Q: What does r2SCAN ΔSCF on r2SCAN+rVV10 geometries give for an N atom (in C6H16N2Ti; bonded to 2 C and Ti; one of 2 alike) of the adsorbed product of the step O-H* + O-Ti(NEtMe)3* → (O)2Ti(NEtMe)2* + HNEtMe (earlier: Ti(NEtMe)4 binds at O-H and loses NEtMe as HNEtMe) on (001)-oriented anatase TiO2 after surface hydroxylation (4.7 × 10¹⁴ terminal OH groups/cm²) (adsorbed at an areal density of 0.78/nm²) (remark: not checked against measurements; the real surface's full reconstruction is left out; the product may have lower forms)?
A: The core-level N 1s binding-energy shift (relative to N bonded to 2 C and Ti in gaseous Ti(NEtMe)4) is 0.46 eV, the initial-state part of the N 1s shift (relative to N bonded to 2 C and Ti in gaseous Ti(NEtMe)4) is 1.46 eV and the final-state (screening) part of the N 1s shift (relative to N bonded to 2 C and Ti in gaseous Ti(NEtMe)4) is -1.00 eV.

Q: What does PBE0-D3(BJ)/SMD//B3LYP-D4 give for hydrolysis of the Si–O bond in Si(OH)3-OTi(OH)3 (titanium silicate cluster model) by water in aqueous solution (in neat water with 3 additional explicit waters, associative route) (remark: this method missed its lab check; includes the metal's uptake of water; the metal may hold too few waters; forms with a further bridge, which can be much lower, were left out)?
A: The Gibbs energy of the reactant complex relative to the separated reactants (25 °C) is 0.1 kJ/mol and the Gibbs energy of the intermediate relative to the separated reactants (adduct, 25 °C) is 53.4 kJ/mol.

Q: What does r2SCAN+rVV10 with PBEsol's Born charges and ε∞ give for NaCl-type SrO with 1 Mg substituted for Sr per 16 formula units (R3m, relaxed at zero stress, pseudocubic axes a ≤ b ≤ c, monodomain, mechanically clamped response at 0 K) (remark: this method missed its lab check)?
A: The mean static permittivity is 16.4, the static permittivity along a is 16.4, the static permittivity along b is 16.4 and the static permittivity along c is 16.4.

Task: estimate the LAK on r2SCAN geometries result for a Zn atom (bonded to 5 O; to 4 O without the defect; 4.00 Å from the defect) at an O vacancy (charge 0; the missing O was bonded to 1 Ga and 3 Zn; nearest metals Ga at 1.6 Å, Zn at 1.7 Å, Zn at 1.9 Å, Zn at 2.4 Å and Zn at 3.4 Å) in a-InGaZnO (In:Ga:Zn = 2:1:3) (remark: such values missed their lab check; a learned potential made the glass; the sign means little, as η is near 1).
Answer: quadrupole coupling C_Q of ⁶⁷Zn -8.9 MHz

Task: estimate the rev-vdW-DF2 result for a single P adatom on bare monoclinic HfO2(-111) (remark: not checked against measurements).
Answer: adsorption energy from the free atom (negative if bound) -1.996 eV

Q: What does GGA-PBEsol give for randomly placed Cu atoms on Al sites in Cu2Al3 in P-3m1 (6.0 per 100 lattice sites, or 10% of the Al sites)?
A: The density is 5.10 g/cm³ and the volume change from the perfect crystal with as many sites (uncertain by 0.5 points or more) is -1.9 %.

Task: estimate the rev-vdW-DF2//r2SCAN+rVV10 result for the etch step (*Ge)2GeF2 + Cl(g) → (*Ge)GeClF2 + *Ge• (Cl• breaking the Ge-Ge back bond; once the site has reacted with 1 F2) on (2×1) Ge(100) with F on every dimer atom, one each (lateral cell area of 1.28 nm²) (remark: not checked against measurements; without the halogen atom's spin-orbit coupling).
Answer: reaction energy (from the separated reactants to the product, at the best site found) -2.04 eV

Task: estimate the DD-r2SCAN result for the calcium–nitrogen complex (Ca_{Al}–N_{O}) in α-Al2O3 in R-3c (most favourable atomic arrangement for each defect charge) (remark: the pair may not be bound; not checked against measurements).
Answer: transition level above valence band (-1/-2) 5.44 eV, pressure coefficient of the transition level's height above the valence band (-1/-2) 12 meV/GPa and pressure coefficient of the transition level's depth below the conduction band (-1/-2) 38 meV/GPa

Q: What does r²SCAN give for interfacial In in the Rh(111)/Al2O3(0001) coincidence interface (alpha polymorph of Al2O3, Al-terminated) (one solute per 0.75 nm² of interface, lattice-matched at 3:1 surface cells with a 30° twist, mismatch strain of -2.2% and -2.2% taken up by Al2O3) (remark: not checked against measurements; an idealized interface, with no sites tried inside the Al2O3; the cell's two interfaces act on each other across the thin layer; a lower structure may exist; a lower, rearranged form isn't counted; the host has moments that may be an artifact)?
A: The segregation energy from a substitutional site in bulk Rh (negative if bound) (most stable site) is -0.28 eV.

Task: estimate the HSE result for near-interfacial V_O in an amorphous HfO2/Al2O3 bilayer, both layers amorphous (a-HfO2, 5.5 Å from interface 1, 3-Hf-bonded site, E_F at a-HfO2 VBM, chemical potential from the O2 molecule) (remark: one site in one model; not converged with the cell's size; a lower structure may be missing; not checked against measurements).
Answer: formation energy (charge +2) -2.49 eV

Task: estimate the GGA-PBEsol result for the polar Pca2₁ phase of HfO2 doped with N on 3.12% of anion sites and compensated by vacancies on 1.56% of O sites ((001) orientation, -2% equibiaxial strain, Hf32O61N2 simulation cell, homogeneous P reversal via Pbcm, O traversing the metal-ion planes) (remark: the same calculation in r2SCAN+rVV10 missed its lab check; real films switch at far lower fields).
Answer: intrinsic coercive field from the path's steepest slope (forward) 22.2 MV/cm and intrinsic coercive field from the path's steepest slope (backward) 20.7 MV/cm

Task: estimate the HSE result for V_Ge near the interface of Si0.5Ge0.5 grown pseudomorphically on Si(001) (2.1 Å inside the Si0.5Ge0.5 layer from interface no. 1, 4-fold Si coordination) (remark: one site in one model; a nearby site is lower; a lower state of another sort isn't counted; not converged with the cell's size; this method missed its lab check).
Answer: transition level above valence band of Si0.5Ge0.5 (-1/-2) 0.36 eV, transition level below conduction band of Si0.5Ge0.5 (-1/-2) 0.37 eV, transition level above valence band of Si (-1/-2) 0.88 eV and transition level below conduction band of Si (-1/-2) 0.25 eV

Q: What does HSE give for Mo on C's site in C in Fd-3m (charge 0, spin 1, about Td symmetry, nucleus: Mo with 12 C at 1.86 to 2.59 Å, part of the defect and with the most spin) (remark: transition-metal guests' couplings missed their lab check; the orbital term is left out, and may be large)?
A: The principal ⁹⁵Mo hyperfine value (smallest in size) is 46.6 MHz, the principal ⁹⁵Mo hyperfine value (middle in size) is 46.6 MHz, the principal ⁹⁵Mo hyperfine value (largest in size) is 46.6 MHz and the core-polarization part of the isotropic ⁹⁵Mo hyperfine coupling is 14.0 MHz.

Task: estimate the DD-PBE0 on r2SCAN geometries result for an extra Nb atom in hydrogenated amorphous silicon nitride (SiN:H) with 20% H (charge +3, Fermi level at mid-gap, mean over cells' lowest sites) (remark: not checked against measurements; the glass is a bond-switching model; the guest binds to a flaw of the glass in some cells).
Answer: solution energy (against a free Nb atom) -2.71 eV

Q: What does r2SCAN on r2SCAN+rVV10 geometries give for a free-standing (111) film of 6 cation layers cut from polar orthorhombic (Pca21) ZrO2 (polar axis c, 1×2 cell, with 2 × (OH⁻ added on the positive face and H⁺ added on the negative face), doped with 1 Si for Zr per 92 Å² cell, dopants in the outermost cation layer at the polarization's positive face) (remark: not checked against measurements; includes a lasting rearrangement of the host; sensitive to the arrangement of H)?
A: The change on doping in the vacuum-level step (polarization's positive face minus polarization's negative face) is -0.19 eV.

Task: estimate the optB88-vdW on rev-vdW-DF2 geometries result for an ordered monolayer of the amine C8H19N (R-NH2 → RNH2*, R = octyl) on bare Ni(111) surface (remark: not checked against measurements; a small difference, which magnifies errors; at one density or more, not every molecule is bonded to the surface).
Answer: reaction energy per added molecule (on going from 4.81 to 5.50 per nm², negative if favourable) -1.4 eV

Task: estimate the GGA-PBEsol result for interfacial Ca in the Cu(111)/N-TiN(111) coincidence interface (N-terminated TiN) (one solute per 0.66 nm² of interface, lattice-matched at 4:3 surface cells with a 30° twist, mismatch strain of -2.4% and -2.4% taken up by TiN) (remark: the same calculation in r2SCAN missed its lab check; an idealized interface, with no sites tried inside the TiN; may depend strongly on the coverage; the two sides sheared, so it depends on the coverage).
Answer: Rice-Wang change in the work of separation per solute atom (negative if embrittling) (solute on the Cu fracture surface) -0.48 eV

Task: estimate the LDA result for wurtzite-type ZnO with cobalt substituted on 16.7% of the cation sites (stress-free, one Zn40Co8O48 SQS, homogeneous ferroelectric reversal along the path through the layered-hexagonal nonpolar reference) (remark: not checked against measurements; a structure has almost no gap, so the k-mesh may be too coarse; an electronic state is unsure).
Answer: switching barrier 119.8 meV per formula unit and energy of the reversed state relative to the start, with the dopants left in place -3.0 meV per formula unit

Q: What does HSE give for the aluminum–aluminum complex (Al_{Si}–Al_{Si}) in α-quartz SiO2 (most favourable atomic arrangement for each defect charge) (remark: not checked against measurements)?
A: The transition level above valence band (+1/0) is 0.20 eV, the pressure coefficient of the transition level's height above the valence band (+1/0) is 29 meV/GPa and the pressure coefficient of the transition level's depth below the conduction band (+1/0) is 76 meV/GPa.

Q: What does r2SCAN on r2SCAN+rVV10 geometries give for a Si atom (bonded to H and 2 N, and to 2 Ru of the surface) of intact adsorbed SiH2(NEt2)2 on Ru(0001) with a quarter monolayer of atomic oxygen adsorbed at hcp hollows in a (2×2) arrangement (adsorbed at an areal density of 0.57/nm²) (remark: partly dissociated, with a bond stretched by over 18%; at best metastable, as a reacted form is lower; a bond of the surface opens)?
A: The Bader charge of Si (ground state) is 2.47 e, the Bader charge of Si (with the core hole, counting its charge) is 1.62 e and the adsorbate's gain of Bader electrons with the core hole (which overstates the charge transfer) is 1.31.

Q: What does rev-vdW-DF2 give for a bilayer of MoSiGeN4 (N-Si-N-Mo-N-Ge-N from the bottom) in AbBcBbA BcCaCcB stacking (sites lettered from the bottom, anions in capitals) (remark: not checked against measurements)?
A: The theoretical band gap is 0.93 eV.

Q: What does r2SCAN-D4//ωB97X-D3(BJ) give for the gas-phase protolysis Ti(OH)F3 + H2O → Ti(OH)2F2 + HF (remark: the same calculation in ωB97M-V missed its lab check on activation energies; the saddle lies below the separated products)?
A: The activation enthalpy at 298 K (from separated reactants, singlet path) is 21.2 kJ/mol.

Task: estimate the LDA + Kubo-Greenwood on PBEsol geometries result for randomly distributed substitutional V on Rh sites in Rh in Fm-3m (c = 2.9/100 per lattice site, no phonons, direction-averaged).
Answer: residual resistivity 6.9 μΩ cm and residual resistivity per defect concentration 2.4 μΩ cm per % of sites

Q: What does PBEsol on HSE06 geometries give for the fluorine–iron complex (F_{O}–Fe_{Ga}) in beta-Ga2O3 in C2/m (charge 0, spin 2, on the O site with 3 Ga at a mean 1.91 Å and the Ga site with 6 O at a mean 2.00 Å, about C1 symmetry, nucleus: Fe with 5 O at 1.98 to 2.19 Å and 1 F at 2.26 Å, part of the defect and with the most spin) (remark: transition-metal guests' couplings missed their lab check; the orbital term is left out, and may be large)?
A: The isotropic ⁵⁷Fe hyperfine coupling a is -16.4 MHz and the axial ⁵⁷Fe hyperfine coupling b (A∥ = a + 2b) is 4.84 MHz.

Task: estimate the ωB97M-V/SMD//B3LYP-D4 result for the first intermediate in the aqueous cleavage of the Si-O bond of Si(OH)2F-OSi(OH)3 (a cluster model of SiO2) by HF (6 further explicit waters, etchant at 1 mol/L, associative path; at this point: adduct).
Answer: Si-O Wiberg bond order (bond to the leaving group) 0.66, intrinsic atomic orbital charge on the central Si 1.94 e and intrinsic atomic orbital charge on the leaving O -1.03 e

Q: What does optB88-vdW//rev-vdW-DF2 give for the elementary step SiH2I2* → SiH2I* + I* on the Co/Si-terminated CoSi(100) surface precovered by 0.6 iPr-dad nm⁻² (1.56 nm² cell, iPr-dad: 1,4-diisopropyl-1,4-diazabutadiene) (remark: not checked against measurements; an adsorbed state may be short-lived; it may split as it lands)?
A: The reaction energy (each species adsorbed separately) is -0.60 eV.

Q: What does RPBE give for a single Co adatom on Cu(100) with Ru in a quarter of its top layer (remark: not checked against measurements; a lower route may have been missed; the slab's magnetism may be an artefact; the added element's arrangement is assumed)?
A: The hopping diffusion barrier in the easiest direction is 1.005 eV and the barrier for exchange with a surface atom is 0.687 eV.

Q: What does optB86b-vdW on r2SCAN geometries give for Re dissolved in Ni3Si in Pm-3m (chemical-potential range limited by precipitation of the pure elements or by vacancies forming spontaneously, without other compounds as competing phases) (remark: not checked against measurements)?
A: The equilibrium activation energy of diffusion as an interstitial, from its most stable site (Ni-rich) is 5.46 eV and the equilibrium activation energy of diffusion as an interstitial, from its most stable site (Si-rich) is 4.83 eV.

Q: What does LAK on r2SCAN geometries give for a Zn atom (bonded to 3 O; 3.83 Å from the defect) at an O vacancy (charge 0; the missing O was bonded to 3 In; nearest metals In at 1.6 Å, In at 2.0 Å, In at 2.1 Å, Zn at 3.6 Å and Zn at 3.6 Å) in amorphous InZnO_x (In/Zn = 2/1) (remark: such values missed their lab check; a learned potential made the glass)?
A: The quadrupole coupling C_Q of ⁶⁷Zn is 47.9 MHz.

Task: estimate the LAK on r2SCAN geometries result for 4H-SiC (P63mc) with Tl on 6.25% of the C sites (3.0×10²¹ cm⁻³) (periodic array of neutral dopants, site beside 4 Si (hexagonal), at the undoped r2SCAN lattice, site symmetry 3m, no spin-orbit coupling) (remark: not checked against measurements; the structure may be peculiar to so small a cell; another form is close in energy, and other methods may prefer it; the conduction band edge is ill-defined).
Answer: shift on doping of the fourth-lowest level into which the conduction band edge splits 0.430 eV and spectral weight of the fourth-lowest level into which the conduction band edge splits 20 %

Q: What does r2SCAN+rVV10 give for the band of the O-H stretch of OH bonded to Ga (one mode per cell) at the reacting site after the step O-SiH2(NEt2)* + H2O → O-SiH2(OH)* + HNEt2 (earlier: SiH2(NEt2)2 binds at O-H and loses NEt2 as HNEt2) on amorphous InGaZnO4 surface model (OH coverage = 6.9 nm⁻²) (lateral cell size 1.2 nm²) (remark: one small patch, and a learned potential made the glass; the product may have lower forms)?
A: The mean length of the stretching bonds is 0.963 Å and the Cartesian force constant between the bond's two atoms (along the bond) is 49.8 eV/Å².

Q: What does LC-ωPBE give for the Si dangling bond with one Ge, one O and one Si neighbour near the interface of HfO2/SiO2 on (001)-oriented Si0.75Ge0.25 strained to Si (0.6 Å into the Si0.75Ge0.25 from interface 1, the upper (001) face of Si0.75Ge0.25 against SiO2, total charge 0, reaction: Si• + HF → Si-F + H) (remark: one path at one site in one model; an end point may not be fully relaxed; not checked against measurements)?
A: The reaction energy from separated reactants to separated products is -0.20 eV.